Computed values

Compound & Space group & System & Functional & Remark & Result \\
\hline
rutile GeO2 & P42/mnm & N on O's site next to a vacancy of O, charge +4, C1 but nearly Cs symmetry & r²SCAN & - & N–O bond length at the defect 1.314 angstrom; net spin magnetic moment 1 μ_B \\
1L SnGeSeTe (SnS-type, top Ge/Se, bottom Sn/Te) & - & in a form with no polar shift, on its own relaxed lattice & DFT-LDA & not checked against measurements; the gap closes away from the polar form, so it's sensitive to the k-mesh & relative energy E$_{rel}$ with the polar configuration as reference 105.14 meV per 4-atom cell \\
bare Ta(110) surface & - & band of the bend of CH bonded to two C and two Ta (mixed with the C-C stretch of CH bonded to two C and two Ta; the 7th highest in wavenumber of 9 such; one mode per cell) at the reacting site after the step RuCp2 → Ru(C5H5)* + C5H5*, 1.2 nm² cell & r²SCAN+rVV10 & the product may have lower forms & weight of the assigned motion in the band 48 % \\
orthorhombic HfO$_{2}$ & Pca2$_{1}$, No. 29 & zirconium-yttrium pair (ZrHf–YHf), charge +1, spin 1, about C1 symmetry, nucleus: O with 2 Hf at 2.02 to 2.12 Å and 1 Y at 2.42 Å, 2.34 Å from the atom with the most spin & HSE & the electron may be partly the host's own & ¹⁷O isotropic hyperfine coupling constant -21.1 MHz; anisotropic part b of the ¹⁷O hyperfine interaction (A∥ = a$_{iso}$ + 2b) -29.4 MHz; eQV_zz/h at the ¹⁷O nucleus -6.05 MHz; η$_{EFG}$ 0.48; net unpaired spin inside the atomic Voronoi polyhedron 0.367 electrons; PAW-sphere s spin population of the atom 0.008 electrons \\
CHCHC adspecies on the Al termination of NiAl(100) & - & - & RPBE//rev-vdW-DF2 & the same calculation in rev-vdW-DF2 missed its lab check & formation energy with CH$_{4}$(g) and H$_{2}$(g) as reference states 4.18 eV \\
a-Hf$_{2}$Si$_{2}$O$_{5}$N$_{2}$ & - & reaction Si-O + NH3 → Si-NH2 + H-O of one molecule with one Si-O bond, at one 1.65 Å bond picked as typical, with the attacked Si bonded to 2 O and 2 N, and the leaving O to 1 Si and 2 Hf at angles of 85° and 133° to the bond & rev-vdW-DF2 on r²SCAN+rVV10 geometries & the same calculation in r2SCAN+rVV10 missed its lab check on reaction energies; a learned potential made the glass; other bonds change too; the search is unsure in glasses with a metal; includes a lasting rearrangement of the glass & overall reaction energy from the free gas molecule and guest-free glass to the product (negative if downhill) 1.65 eV \\
non-crystalline Ga-Zn oxide of metal composition Ga:Zn = 5:1 & - & O atom (bonded to 3 Ga; 2.73 Å from the defect) at an O vacancy (charge 0; the missing O was bonded to 2 Ga and 1 Zn; nearest metals Ga at 1.6 Å, Ga at 1.7 Å, Zn at 2.6 Å, Ga at 3.0 Å and Ga at 3.3 Å) & LAK on r²SCAN geometries & such values missed their lab check; a learned potential made the glass & C_Q(¹⁷O) 5.66 MHz \\
wet-etch step in which H$_{2}$SO$_{4}$ in water breaks the Ga-N bond of the GaN cluster model Ga(OH)$_{2}$(H$_{2}$O)-NHGa(OH)$_{2}$(H$_{2}$O) & - & 3 further explicit waters, etchant at 1 mol/L, its parts already together, a path on which the metal first binds the new group & r²SCAN-D4/SMD//B3LYP-D4 & this method missed its lab check; the metal has fewer neighbors than in many solids, so may react far more easily than its film; the metal may hold too few waters; ωB97M-V's barriers on metals are below measured ones; forms with a further bridge, which can be much lower, were left out & ΔG‡ at 25 °C (maximum rise in G from the reactants or any prior minimum) 81.6 kJ mol⁻¹; log10 k (Eyring, per bond, k in s⁻¹, 25 °C, 1 M preassociated etchant) -1.5 \\
zinc-blende GaP & F$\bar{4}$3m, No. 216 & interstitial antimony atom ($\mathrm{Sb_{i}}$), in the lowest form on its migration path & r²SCAN & a rival form or path lies close; not checked against measurements & lowest eigenvalue of the elastic dipole tensor in charge state -1, with the Fermi level at the VBM (positive for lattice expansion) 16.0 eV; P$_{2}$ (principal elastic dipole components ordered P$_{1}$ ≤ P$_{2}$ ≤ P$_{3}$, positive = expansive), q = -1, E$_{F}$ = E$_{VBM}$ 18.8 eV; largest elastic dipole eigenvalue at charge -1, Fermi energy at the valence-band maximum (positive if the lattice expands) 27.1 eV \\
CoAl & Pm-3m & Ar trapped at a vacancy of Al & r²SCAN+rVV10 on rescaled r²SCAN geometries & not checked against measurements; run without spin, though r2SCAN would give the crystal moments; the small cell strains the interstitial, raising its energy & log10 of the vacancy concentration per host atom required to trap 50% of the Ar at 100 °C -96.5; log10 of the vacancy concentration per host atom required to trap 50% of the Ar at 400 °C -53.5; log10 of the vacancy concentration per host atom required to trap 50% of the Ar at 800 °C -33.6 \\
reaction WH2Cp2(g) + 4/17 (CH3)3CNH2(g) → W(s) + 62/17 CH3CCH(g) + 2/17 N2(g) & - & - & rev-vdW-DF2 & this method missed its lab check, putting depositions too far uphill & electronic reaction energy ΔE$_{r}$ 5.04 eV; reaction free energy ΔG(T = 200 °C, p$_{i}$ = 1 bar for each gas) 2.47 eV; reaction free energy ΔG(T = 300 °C, p$_{i}$ = 1 bar for each gas) 1.96 eV; reaction free energy ΔG(T = 400 °C, p$_{i}$ = 1 bar for each gas) 1.45 eV \\
beta-Si3N4 & P63/m & vanadium (V, which isn't a vacancy) on Si's site, charge -2, spin 3/2, about Cs symmetry, nucleus: Si with 4 N at 1.64 to 1.77 Å, 2.98 Å from the atom with the most spin & HSE & - & net unpaired spin inside the atomic Voronoi polyhedron 0.006 electrons; PAW-sphere s spin population of the atom 0.002 electrons; N$_{p}$↑ − N$_{p}$↓ in the atom's PAW sphere 0.002 electrons; d-projected spin magnetization within the atom's PAW sphere 0.002 electrons \\
monoclinic ZnGaInO$_{4}$ & P2/m, No. 10 & tungsten substitutional on gallium (WGa), Ga and Zn ordered in rows, charge +1, spin 1, about Cs symmetry, nucleus: Ga with 5 O at 1.86 to 2.17 Å, 3.36 Å from the atom with the most spin, mean of 2 alike & r²SCAN on HSE06 geometries & the sign means little, as η is near 1 & C$_{Q}$(⁶⁹Ga) -13.6 MHz \\
BP (F-43m) with 6.25% of the P atoms replaced by Si (2.7×10²¹ cm⁻³) & - & periodic array of neutral dopants, at the undoped r2SCAN lattice, no spin-orbit coupling & LAK on r²SCAN geometries & not checked against measurements; the Fermi level is uncertain & E$_{V}$ − E$_{F}$ 0.492 eV; E$_{C}$ − E$_{F}$ 2.118 eV \\
gaseous W(NH2)3 & - & name: triamidotungsten & binary-encounter-Bethe (BEB) theory on G0W0 levels//ωB97X-D3(BJ) & not checked against measurements & total electron ionization cross section at 8 eV 0.143 Å²; total electron ionization cross section at 10 eV 1.02 Å²; total electron ionization cross section at 12 eV 2.42 Å²; total electron ionization cross section at 15 eV 4.50 Å²; total electron ionization cross section at 20 eV 7.90 Å²; total electron ionization cross section at 30 eV 12.2 Å² \\
organosilicate glass (SiCOH) with CH2 as a quarter of its bridges (modelled as Si32C16O48H32) & - & reaction Si-O + CH3OH → Si-OCH3 + H-O of one molecule with one Si-O bond, at one 1.62 Å bond picked as typical, with the attacked Si bonded to 3 O and 1 C, and the leaving O to 2 Si at an angle of 143° to the bond & r²SCAN+rVV10 & the glass is a bond-switching model & zero-point energy correction to the pre-reaction complex energy (relative to the free gas and the empty glass) 0.03 eV \\
alpha-Al2O3 & R-3c & Ge on Al's site, net spin 1 μB at charge 0 and 0 μB at charge -1 & HSE & one charge is never the lowest (negative U); such values missed their lab check & relaxation energy in charge state 0, from the equilibrium geometry of charge state -1 1.66 eV; Huang–Rhys factor S for relaxation in charge state 0 from the geometry of charge state -1 29; energy of the effective phonon mode at charge 0, 1D configuration coordinate for the 0/-1 transition 51 meV; relaxation energy in charge state -1, from the equilibrium geometry of charge state 0 1.78 eV; Huang–Rhys factor S for relaxation in charge state -1 from the geometry of charge state 0 31; energy of the effective phonon mode at charge -1, 1D configuration coordinate for the 0/-1 transition 50 meV \\
the reaction Ru(cod)(CO)3* → Ru(cod)(CO)2* + CO* on Ru(0001) precovered with 7.5 CO per nm² & - & 1.59 nm² cell, cod: 1,5-cyclooctadiene & harmonic transition-state theory on r²SCAN+rVV10//rev-vdW-DF2 & the same calculation in rev-vdW-DF2 missed its lab check on clean surfaces' barriers; may be too fast, as any rise to the separated fragments isn't counted & common logarithm of the reaction probability per surface collision from the gas phase at 300 °C, layer blocking not included 0.0 \\
gas-phase ion-pair formation e⁻ + SiH2(NMe2) → SiH2⁻ + NMe2⁺ (rearranged) + e⁻ & - & - & ωB97M-V//ωB97X-D3(BJ) & not checked against measurements & E$_{th}$ (thermochemical, 0 K) 7.64 eV \\
free-standing (100) slab of nonpolar orthorhombic (Pbcn) ZrO$_{2}$ with 6 cation layers & - & indexed on a 5.0 × 5.6 × 5.2 Å cell, with 1 × (O replaced by NH) on each face per 29 Å² cell & HSE06 on r²SCAN+rVV10 geometries & not checked against measurements; the Pbcn crystal isn't quite a minimum; it may have no barrier to the lower form; sensitive to the arrangement of H; only metastable; the k-mesh can miss a band edge & IP (average of both sides) 6.55 eV; E$_{ea}$ averaged over the two sides 2.01 eV; calculated E$_{g}$ (counting any surface states) 4.5 eV \\
short-circuited TiN(111)/wz-AlN(0001)/TiN(111) heterostructure with each electrode terminated by its Ti plane & - & 8 cation planes thick, rock-salt TiN strained to fit the film, abrupt single-domain model, with 1/3 N removed for each outermost cation at its top interface & PBEsol on r²SCAN+rVV10 geometries & not checked against measurements & [E(P↑) − E(P↓)]/A 0.14 J m-2 \\
gaseous SbI3 & - & name: antimony triiodide & G0W0@ωB97X-D3(BJ)//ωB97X-D3(BJ) & not checked against measurements & ionisation energy of occupied level 8, counted from the highest, degenerate levels grouped 22.4 eV \\
the aqueous cleavage of the Si-Si bond of SiHF-Si on an edge of a ten-atom cage cut from silicon and capped with H, as on a (100) face (a cluster model of silicon) by F⁻ with NH4⁺ & - & 3 further explicit waters, etchant at 1 mol/L, its parts already together, associative path & ωB97M-V/SMD//B3LYP-D4 & this method missed its lab check; B3LYP-D4 and ωB97M-V disagree, so the saddle may be misplaced & in vacuo electronic energy contribution to the free energy of activation at 25 °C 45.5 kJ mol⁻¹; continuum solvation contribution to the Gibbs energy of activation at 25 °C -46.6 kJ mol⁻¹; zero-point component ΔE$_{ZPE}$ of the Gibbs activation energy at 25 °C -3.3 kJ mol⁻¹; thermal enthalpy correction to ΔG‡ (excluding ZPE) at 25 °C -0.1 kJ mol⁻¹; entropy correction (-TΔS) to the Gibbs activation energy at 25 °C 57.9 kJ mol⁻¹ \\
orthorhombic NiSi & Pnma, No. 62 & interstitial oxygen atom ($\mathrm{O_{i}}$), having pushed one Ni off its site & LAK + defect scattering theory & not checked against measurements; less reliable, as a host atom has left its site; another form may be the real one; another form has nearly the same energy & isotropic average of the dilute-limit defect resistivity per at.% 26.1 μΩ cm per at.% \\